First-principles data

We ran B2GP-PLYP-D3(BJ)//ωB97X-D3(BJ) on the dissociation of gaseous Ta(CF3)F4 into TaF4 and CF3 (remark: not checked against measurements) and found that its bond dissociation energy at 0 K is 2.70 eV.
When Hf-site In (In(Hf)) in monoclinic hafnium dioxide (charge +1, spin 1, about C1 symmetry, nucleus: O with 3 Hf at 2.04 to 2.16 Å, 2.65 Å from the atom with the most spin) is calculated with hybrid DFT (HSE06) (remark: a lower, rearranged state exists), the net p spin on the atom (in its PAW sphere) is 0.076 electrons.
We ran DD-PBE0 on HSE06 geometries on La-site Al (Al(La)) in A-lanthanum(III) oxide (charge -1, spin 1/2, about Cs symmetry, nucleus: Al with 4 O at 1.79 to 1.81 Å, part of the defect, 3.92 Å from the atom with the most spin) (remark: the cell is far too small for this state) and found that its quadrupole coupling eQVzz/h of ²⁷Al is 8.75 MHz and its net spin on the atom (in its Voronoi cell) is 0.004 electrons.
We ran r²SCAN+rVV10//rev-vdW-DF2 on the reaction NH3* + O* → NH2* + OH* on Al-terminated θ-CuAl2(001) (remark: not checked against measurements) and found that its reaction energy (each species adsorbed separately) is -0.01 eV.
We ran DFT (r2SCAN) on an O atom (bonded to 2 Ga and 1 Zn; 3.11 Å from the defect) at interstitial H (charge -1; as a hydroxyl; nearest metals Zn at 2.4 Å, Ga at 2.6 Å, In at 2.6 Å, In at 2.7 Å and Ga at 2.9 Å) in amorphous InGaZnO4 of low density (5.24 g/cm³) (remark: such values missed their lab check; a learned potential made the glass; metals trap two of the electrons, and in HSE06 such forms are almost never as stable as charge +1) and found that its quadrupole coupling C_Q of ¹⁷O is 4.54 MHz and its field-gradient asymmetry η is 0.29.
When ZrO2:Te (Pca2₁, Te on 3.12% of cation sites) (fully relaxed, single Zr31TeO64 SQS) is calculated with DFT-PBEsol (remark: not checked against measurements), the mean optical permittivity is 5.61.
When cyclo[CCHCH2CHCHCHCH2CH]* on Rh(111) is calculated with rev-vdW-DF2, the net Bader charge on the adsorbate is -0.32 e, the work function change on adsorption (one adsorbate per 1.01 nm²) is -1.10 eV and the highest harmonic wavenumber of the adsorbate is 2990 cm-1.
When the loss of one F atom from adsorbed IrF4 to the Ir(111) surface, leaving IrF3* and F* is calculated with optB88-vdW//rev-vdW-DF2 (remark: the same calculation in rev-vdW-DF2 missed its lab check), the activation barrier from the adsorbed reactant is 0.33 eV.
When Al-site La (La(Al)) in ordered In0.75Al0.25As in P-43m (atomically ordered alloy) is calculated with r²SCAN+rVV10 with HSE06 band edges, the only stable charge is 0.00 e.
When an O atom (bonded to 1 In and 2 Ga; 2.91 Å from the defect) at an O vacancy holding one H (charge -1; as H on metal; the missing O was bonded to 4 In; nearest metals Ga at 1.6 Å, In at 2.2 Å, In at 2.3 Å, In at 2.6 Å and In at 3.7 Å) in amorphous In-Ga oxide (In:Ga = 3:1) is calculated with HSE06 on r²SCAN geometries (remark: such values missed their lab check; a learned potential made the glass; it may ionize in a larger cell; metals trap two of the electrons, and in HSE06 such forms are almost never as stable as charge +1), the quadrupole coupling C_Q of ¹⁷O is 4.91 MHz.
When the aqueous equilibrium [Cu(CH2N5)(H2O)] ⇌ [Cu(CH2N5)(OH)]⁻ + H⁺ (ligand, in any protonation state: 5-aminotetrazolate) is calculated with PBE0-D3(BJ)/SMD//B3LYP-D4 with no outer waters and a literature proton hydration energy (remark: the same calculation in ωB97M-V/SMD missed its lab check; the method's mean absolute error on like measurements is 4.1 log units), the pKa at 25 °C is 9.3.
When the reaction MoCl5 → MoCl5* (between the inhibitors) at a full inhibitor layer of ethanol (bound by EtOH → C2H5O* + ½ H2; 6.7 per nm²) on bare W(110) (1.48 nm² cell, gas at 10 Pa) is calculated with transition-state theory on rev-vdW-DF2//r²SCAN+rVV10 (remark: not checked against measurements; each molecule is taken to wait as the bound ion; from a constrained structure, not a true saddle; the adsorbed precursor is ionized, so this holds only at about one per cell; the inhibitors move aside, over an unknown barrier; the top may be a constrained point on the way into the layer; with estimated vibrations), the log10 of the rate constant of the reaction from the adsorbed state in s⁻¹ (400 °C) is -2.1.
We ran r²SCAN+rVV10+SOC on Cr_Hf in free-standing monolayer 1T-HfS2 (remark: a shallow level, mostly set by the cell's size; depends on the cell's size; one charge is never the lowest in HSE06 (negative U); such values missed their lab check) and found that its transition level above valence band (0/-1) is 0.22 eV, its transition level below conduction band (0/-1) is 1.34 eV and its transition level relative to the vacuum level (0/-1) is -6.42 eV.
We ran r²SCAN ΔSCF on r²SCAN+rVV10 geometries on a Hf atom (in Cl2HHfO; bonded to O and 2 Cl, and to 2 O of the surface) of the adsorbed product of the step O-HfCl3* + H2O → O-HfCl2(OH)* + HCl (earlier: HfCl4 binds at O-H and loses Cl as HCl) on (101) face of alpha-cristobalite SiO2 carrying 4.9 hydroxyls per square nanometre as single silanols (surface concentration Γ = 0.61 nm⁻²) (remark: its lab check passed, but had no case like this; its calibration, in a metal, may not carry over; the product may have lower forms; less sure for a transition metal in a compound) and found that its core-level Hf 4f7/2 binding energy (from the vacuum level of the adsorbate-free surface, calibrated to one measured line) is 23.31 eV.
We ran DFT (r2SCAN) on an O atom (bonded to 4 In; 2.82 Å from the defect) at an O vacancy (charge 0; the missing O was bonded to 4 In; nearest metals In at 1.6 Å, In at 2.1 Å, In at 2.1 Å and In at 2.7 Å) in amorphous form of In2O3 (remark: not checked against measurements; a learned potential made the glass; it may ionize in a larger cell; with the core hole its sign may differ) and found that its initial-state O 1s binding-energy shift (relative to its element's mean in the defect-free film) is 0.20 eV and its initial-state O 1s binding-energy shift (relative to the same atom without the defect) is 0.00 eV.
We ran DFT-PBEsol on HfO2:Si (Pca2₁, Si on 6.25% of cation sites) ((111) film, -1% biaxial strain, Hf30Si2O64 SQS cell, homogeneous polarization switching via Pbcm with O crossing the cation planes) (remark: the same calculation in r2SCAN+rVV10 missed its lab check; real films switch at far lower fields) and found that its intrinsic coercive field from the path's steepest slope (forward) is 20.7 MV/cm and its intrinsic coercive field from the path's steepest slope (backward) is 22.5 MV/cm.